Task: estimate the DFT-r2SCAN result for a Ga atom (bonded to 4 O; 3.32 Å from the defect) at an O vacancy holding one H (charge +1; as H on metal; the missing O was bonded to 2 In, 1 Ga and 1 Zn; nearest metals Ga at 1.8 Å, Zn at 2.2 Å, In at 2.6 Å, In at 2.8 Å and Ga at 3.3 Å) in a-InGaZnO4 cooled at a rate of 270 × 10¹² K/s (remark: such values missed their lab check; a learned potential made the glass).
Answer: nuclear quadrupole coupling constant C_Q of ⁷¹Ga 13.6 MHz and EFG asymmetry parameter η 0.35